| crystal | symmetry | system | method | result |
|---|---|---|---|---|
| Fe5Ni | Cmmm | -1.5% biaxial strain in the (001) plane | PBE | magnetic moment per atom 2.26 μB per atom |
| MnCu7Sb4 | Amm2 | - | PBE | mean atomic volume 16.8 Å³ per atom |